HfIn₃F₇ [Cm] | r²SCAN | mean Bader charge (In) 0.91 e | mean Bader charge (Hf) 2.89 e | mean Bader charge (F) -0.80 e
ZnRh₂Sc₂ [Immm] | r²SCAN | mean Bader charge (Sc) 1.58 e | mean Bader charge (Rh) -1.54 e | mean Bader charge (Zn) -0.08 e
NbMnTl₆S₈ [P4̄3m] | r2SCAN+rVV10 | mean Bader charge (Tl) 0.61 e | mean Bader charge (Mn) 1.18 e | mean Bader charge (Nb) 1.89 e | mean Bader charge (S) -0.84 e
GaAcOS₂ [Pbcm] | r²SCAN | mean Bader charge (Ga) 1.59 e | mean Bader charge (Ac) 2.17 e | mean Bader charge (O) -1.38 e | mean Bader charge (S) -1.19 e
Al₂In₂Y₃ [C2/m] | r²SCAN | mean Bader charge (Y) 1.46 e | mean Bader charge (In) -1.57 e | mean Bader charge (Al) -0.63 e
La3Mg2Zn [Cmmm] | r²SCAN | mean Bader charge (La) 0.78 e | mean Bader charge (Mg) -0.49 e | mean Bader charge (Zn) -1.36 e
Al₂Ba₃Si₃ [Cmcm] | r²SCAN | mean Bader charge (Ba) 1.15 e | mean Bader charge (Al) 1.33 e | mean Bader charge (Si) -2.04 e
Ga₃Zn [Pm3̄m] | r²SCAN | mean Bader charge (Zn) 0.12 e | mean Bader charge (Ga) -0.04 e
Ti2Pt2GeSi [Pm] | r²SCAN | mean Bader charge (Ti) 1.59 e | mean Bader charge (Pt) -1.79 e | mean Bader charge (Ge) 0.02 e | mean Bader charge (Si) 0.38 e
Cu₃Sc [R3̄m] | r²SCAN | mean Bader charge (Sc) 1.56 e | mean Bader charge (Cu) -0.52 e
Rh₆Mo₅W [Cmmm] | r²SCAN | mean Bader charge (W) 0.71 e | mean Bader charge (Mo) 0.68 e | mean Bader charge (Rh) -0.68 e
AlH₅C₆OCl₂ [P1̄] | r2SCAN+rVV10 | mean Bader charge (Al) 2.51 e | mean Bader charge (H) 0.06 e | mean Bader charge (C) 0.05 e | mean Bader charge (O) -1.50 e | mean Bader charge (Cl) -0.82 e
ZnHo [Pm3̄m] | r²SCAN | mean Bader charge (Ho) 1.35 e | mean Bader charge (Zn) -1.35 e
SnNi₄Sr₂Ge₃ [P4̄m2] | r²SCAN | mean Bader charge (Sr) 1.36 e | mean Bader charge (Ni) -0.40 e | mean Bader charge (Sn) 0.08 e | mean Bader charge (Ge) -0.39 e
C₃₄H₃₂N₂S₂ [P1̄] | r2SCAN+rVV10 | mean Bader charge (C) 0.02 e | mean Bader charge (H) 0.03 e | mean Bader charge (N) -1.12 e | mean Bader charge (S) 0.24 e
SnPdZr [F4̄3m] | r²SCAN | mean Bader charge (Zr) 1.67 e | mean Bader charge (Pd) -1.45 e | mean Bader charge (Sn) -0.21 e